First-principles data

r2SCAN with half a core hole gives an O atom (of a hydroxyl; neighbours Zn at 1.98 Å (which has 4 O), In at 2.20 Å (6 O), In at 2.46 Å (6 O); H at 0.980 Å; 0.98 Å from the defect) at interstitial H (charge +1; as a hydroxyl; nearest metals Zn at 2.4 Å, In at 2.7 Å, In at 2.9 Å, Zn at 2.9 Å and In at 2.9 Å) in InGaZnO4 (amorphous) (broadened by 1 eV, energy scale aligned to the experimental peak of ZnO) (remark: such values missed their lab check; a learned potential made the glass; includes a lasting rearrangement of the glass) an O K-edge onset energy (σ = 0.25 Mb) of 533.62 eV, a center of gravity of the O K-edge absorption from 528 to 548 eV of 539.88 eV, a X-ray absorption peak energy Ep (O K edge, 1st of 2 peaks) of 539.4 eV and an energy of the 2nd of 2 maxima in the oxygen K-edge X-ray absorption spectrum of 547.0 eV.
HSE06 on r2SCAN geometries gives an O atom (bonded to 2 In and 2 Zn at 1.94 to 2.42 Å) in amorphous multicomponent oxide with In, Ga and Zn cations in a mole ratio of 3:1:2 (pristine, quenched model 2) (remark: such values missed their lab check; a learned potential made the glass) an electric quadrupole coupling constant C_Q of the O-17 nucleus of -2.84 MHz.